Task: estimate the HISS result for a (100) film of ScHf2Zn9 (about 8 Å thick (on the ordered crystal's own axes)).
Answer: electronic DOS in a window of about ±0.2 eV centered on the Fermi energy 0.416 states/eV per atom

Task: estimate the HSE12s result for the (100) surface of Ti3Al (space group I4/mmm) (5.9 Å film).
Answer: electronic DOS in a window of about ±0.2 eV centered on the Fermi energy 0.758 states/eV per atom

Q: What does r²SCAN give for Ba$_{8}$ZnGa$_{2}$(110) (space group C2/m) (5.5 Å thick film)?
A: The electronic DOS in a window of about ±0.2 eV centered on the Fermi energy is 0.988 states/eV per atom.

Q: What does HISS give for Sr$_{8}$Ca (space group I4/mmm)?
A: The electronic DOS in a window of about ±0.2 eV centered on the Fermi energy is 1.074 states/eV per atom.

Task: estimate the GGA-PBEsol result for Ta$_{3}$Mo(001) (space group Pmma) (9.2 Å thick film).
Answer: electronic DOS in a window of about ±0.2 eV centered on the Fermi energy 1.018 states/eV per atom

Task: estimate the HSE12s result for the (100) surface of TiNi2Cu (space group Pmmn) (8.3 Å film).
Answer: electronic DOS in a window of about ±0.2 eV centered on the Fermi energy 0.512 states/eV per atom

Task: estimate the r²SCAN+SOC result for BaCu$_{2}$Al(11$\bar{2}$0) (space group R$\bar{3}$m) (12.8 Å thick film) (remark: doubtful).
Answer: electronic DOS in a window of about ±0.2 eV centered on the Fermi energy 0.690 states/eV per atom

Task: estimate the GGA-PBEsol result for La$_{2}$PTe(11$\bar{2}$0) (space group R3m) (17.0 Å thick film).
Answer: electronic DOS in a window of about ±0.2 eV centered on the Fermi energy 0.599 states/eV per atom

Task: estimate the HSE result for Cr$_{2}$AlC(11$\bar{2}$0) (space group R$\bar{3}$m) (5.6 Å thick film).
Answer: electronic DOS in a window of about ±0.2 eV centered on the Fermi energy 0.246 states/eV per atom, spin polarization around the Fermi energy 19.49 % and maximum site-projected spin moment 2.911 μ_B

Task: estimate the HSE result for the (11-20) surface of ScAl2 (space group P6/mmm) (6.7 Å film).
Answer: electronic DOS in a window of about ±0.2 eV centered on the Fermi energy 0.512 states/eV per atom

Task: estimate the vdW-DF-cx result for CuSbSe(100) (space group Pmn2$_{1}$) (7.7 Å thick film).
Answer: electronic DOS in a window of about ±0.2 eV centered on the Fermi energy 0.301 states/eV per atom

Q: What does DFT-LDA give for AuAsTe(100) (space group C2/m) (17.7 Å thick film) (remark: doubtful)?
A: The electronic DOS in a window of about ±0.2 eV centered on the Fermi energy is 0.368 states/eV per atom.